We ran PBE on TaSi2CGe2 (P3m1, trigonal) (-3% biaxial strain in the (0001) plane) and found that its εzz (z normal to the (0001) plane) is 1.736 %.